First-principles data

Compound; Space group; Case; Theory; Result; expt.
CdZnGe4O10; Amm2; -; GGA-PBEsol; conduction-band effective mass 0.21 mₑ; -
B3N2P; Imm2; +4.5% shear strain between [001] and [100]; GGA-PBEsol; computed minimum direct band gap 0.640 eV; -
SeTi; P6_3/mmc; -; GGA-PBEsol; N(E) within ~0.4 eV of EF 0.613 states/eV per atom; -
Cd4Hg2SSe5; P3m1; -; PBE+D3; formation enthalpy -0.47 eV atom⁻¹; -
ordered W0.25Mo0.75Se2; P-6m2; -; LDA; conduction-band effective mass 0.62 mₑ; -
CaSiSr; Pnma; +2% biaxial strain in the (001) plane; r²SCAN; conduction-band effective mass 0.31 mₑ; -
Al2Ga2O8Si; C2/m; -1.6% biaxial strain in the (001) plane; GGA-PBE; "strain-induced change in total energy 5.913 meV per atom; average in-plane stress (σxx + σyy)/2 (tensile > 0) -5.476 GPa"; -
Fe2O4Si spinel; -; -; LDA; "N(E) within ~0.4 eV of EF 0.425 states/eV per atom; spin polarization near the Fermi level -95.68 %; maximum local spin moment 3.535 Bohr magnetons"; Fe2O4Si (Pnma): ordered moment 4 μB (for Fe, 4.2 K, Fe I site)